Simulation summary

Compound  Space group  System  Functional  Remark  Result  observed
intermetallic Ba2Ag6AlGa3  P-6m2, hexagonal  -  DFT (r2SCAN)  doubtful  density of states within about 0.4 eV of the Fermi level 0.494 states/eV per atom  -
InTaO4  F-43m  -  DFT (r2SCAN)  -  density 3.387 g/cm³; mean distance to the nearest neighbour 1.867 Å; lattice constant a 8.902 Å; mean distance from the In site to its 4 nearest neighbours 2.017 Å  -
iridium nickel silicide (IrNiSi4)  R-3m, rhombohedral  -  PET-OMAD-S (machine-learned potential)  -  volume 14 Å³ per atom  -
TiAl3-type Pd3In  I4/mmm  -  HSE12s  -  density of states within about 0.2 eV of the Fermi level 0.258 states/eV per atom; mean Fermi velocity 9.793 10⁵ m/s  -
sodium hexafluoroniobate  Fm-3m, cubic  -  DFT (PBEsol)  -  lowest optical phonon at the zone centre (negative if imaginary) 16.63 cm⁻¹  -
Zr2CS MAX phase  P63/mmc  +1.5% biaxial strain in the (10-10) plane  DFT (PBEsol)  -  density of states within about 0.2 eV of the Fermi level 0.205 states/eV per atom; energy relative to the unstrained cell 7.747 meV/atom; mean in-plane stress, positive in tension 5.373 GPa  -
Sc2Pd2Zn  C2/m  -  hybrid DFT (HSE06)  -  calculated band gap 0.0 eV  -
MgIn2GeN4  I-42m  -  r²SCAN+D3(BJ)-ATM  doubtful  static dielectric constant 11  -
Hf3SeS4Te  P1, triclinic  -  rVV10  -  formation energy -1.5 eV per atom  -
InBNP  P3m1, trigonal  at 10 GPa  MS1  -  volume 13 Å³ per atom  -
intermetallic NbCuAl  P4/nmm, tetragonal  -  MACE-MPA-0 (machine-learned potential)  -  bulk modulus 118 GPa  -
sodium aluminum indium iodide (Na4AlInI6)  C2/m, monoclinic  -  DFT (r2SCAN)  -  volume 36 Å³ per atom  -
L12 titanium trialuminide  -  -  WC  -  density of states within about 0.2 eV of the Fermi level 0.602 states/eV per atom; mean Fermi velocity 5.035 10⁵ m/s  -
strontium cobalt fluoride (SrCoF6)  R-3m, rhombohedral  +0.75% uniaxial strain along [1-100]  DFT (r2SCAN)  -  volume 13 Å³ per atom  -
intermetallic RhPt2Sn  P4/mmm, tetragonal  -  optB88-vdW  -  density of states within about 0.2 eV of the Fermi level 0.721 states/eV per atom; mean Fermi velocity 2.778 10⁵ m/s  -
strontium pyrotantalate  Cmcm, orthorhombic  at 15 GPa  DFT (PBEsol)  -  calculated smallest direct gap 2.769 eV  Sr2Ta2O7 (Cmcm) at ambient pressure: band gap = 4.55 eV (powder)